Calculated properties

Bi on Ta's site in amorphous Ta75Si25, mean over sites
functional: RPBE on r²SCAN geometries
remark: not checked against measurements; a learned potential made the glass; only 1 site gave a value; sites were chosen for an easy hop of the host's atom
Em (hop into adjacent Ta vacancy): 0.16 eV
excess activation energy of vacancy-mediated hopping over Ta's own (hop barrier difference less vacancy binding): -0.98 eV